First-principles data

* V2Pt3Pd (space group Cmmm): DFT-r2SCAN (remark: doubtful: it includes the strain energy of another functional's geometry) formation energy -0.46 eV/atom
* Ga4 Pt1 Ru2 (space group I4/mmm, #139): r2SCAN+rVV10 density of states within about 0.4 eV of the Fermi level 0.372 states/eV per atom
* BaCuAs (space group I41md), P substituting for As, 1 in 10: optB88-vdW calculated gap between filled and empty levels 0.062 eV
* Cd4 Hg1 S4 Se2 Zn1 (space group Cm, #8): Stillinger-Weber (force field) bulk modulus 63 GPa
* ordered Sn0.3125Ge0.6875 (space group Pm, #6), substitutional Si on the Sn site (site 5 of 5), 1/10 substitution: CAM-B3LYP calculated widest gap near the Fermi level 1.774 eV, calculated gap between filled and empty levels 1.774 eV
* Sr2Mn3As2O2 (space group I4/mmm), (100) surface, 3.9 Å film: DFT-HSE06 (remark: doubtful) density of states within about 0.2 eV of the Fermi level 0.272 states/eV per atom
* In3 Li1 Na2 Nb3 Rh3 (space group Imm2, #44): DFT-HSE06 bulk modulus 140 GPa
* F6 Sr1 Ti1 (001) surface (space group Fm-3m, #225), 12.8 Å thick film: DFT-r2SCAN surface energy 0.29 J/m2